Calculated properties

Al substituting for W at the (114)[1-10] symmetric tilt grain boundary in C11b WSi2, one solute atom per 0.82 nm² / PBEsol (remark: not checked against measurements) / segregation energy from a substitutional site in bulk WSi2 (negative if bound) (most stable site) -1.87 eV